When a Si substitutional on Al neighboring a Ga substitutional on Al in 2H-aluminum nitride (charge +1, atom: N with 1 Si at 1.77 Å, 2 Al at 1.93 to 1.94 Å and 1 Ga at 2.00 Å, 1.8 Å from the defect) is calculated with HSE06 ΔSCF on r2SCAN geometries (remark: such values missed their lab check), the N 1s BE shift vs. pristine crystal is 1.24 eV.
We ran RPBE//r2SCAN+rVV10 on the reaction O-SiH(NMe2)2* + H2O → O-SiH(NMe2)(OH)* + HNMe2 (co-reactant's ligand exchange; following O-H* + SiH(NMe2)3 → O-SiH(NMe2)2* + HNMe2; the grafted Si is bonded to one O of the surface) on hydroxylated α-Al2O3(0001), with 15.3 bridging OH per nm² (lateral cell size 1.37 nm²) (remark: r2SCAN+rVV10 missed its lab check on barriers; a higher saddle may lie on the way) and found that its intrinsic activation energy (adsorbed state to transition state) is 1.88 eV, its transition-state energy relative to the separated reactants is 1.61 eV and its E(TS) − E(adsorbed products) is 2.69 eV.
When V_C near the SiO2/4H-SiC(1-100) interface (2.0 Å into the 4H-SiC from interface 1, at a site bonded to 4 Si, Fermi level at the VBM of 4H-SiC, against graphite) is calculated with HSE06 (remark: one site in one model; the defect moves or rebonds away from this site; not checked against measurements), the formation energy of the +1 charge state is 2.68 eV.
We ran PBEsol ΔSCF on r2SCAN+rVV10 geometries on an O atom (in C3H9O4Si; bonded to 2 O) of the adsorbed product of the step O-SiHMe(OEt)* + O3 → O-SiMe(OEt)(OOOH)* (earlier: SiHMe(OEt)2 binds at O-H and loses OEt as EtOH) on OH-terminated α-cristobalite SiO2(101) bearing 4.9 single Si–OH groups per square nanometer (areal coverage of 0.61 per square nanometer) (remark: not checked against measurements; the product may have lower forms; less sure, as electrons probably drifted into a level that the hole pulls down) and found that its core-level O 1s binding-energy shift relative to O bonded to 2 O in gaseous O3 is -6.16 eV.